DFT results

Cu/Ag(111) (single adatom, 1.5% biaxial compression) by r2SCAN+rVV10 -> nearest Ag neighbor distance at the minimum-energy binding site 2.52 Å, vertical distance above the outermost atom of the clean surface, at the minimum-energy site 1.88 Å, q$_{Bader}$ at the most stable adsorption site 0.06 e, size of the adatom's Hirshfeld spin moment at its lowest-energy binding site 0.00 μB, energy in the hcp hollow less that in the fcc hollow 0.008 eV